Calculated properties

According to r2SCAN meta-GGA, an H2O impurity (one molecule, intact or as two OH) in amorphous 1:1:2 In-Ga-Zn oxide (charge 0, as two hydroxyls, with O bonded to Zn at 2.06 Å, Zn at 2.08 Å, In at 2.18 Å, and O bonded to Ga at 1.90 Å, Zn at 2.07 Å) (remark: a learned potential made the glass) has an ω_max of the defect (harmonic, host fixed) of 3638 cm-1 and an average net Bader charge on that O of -1.27 e.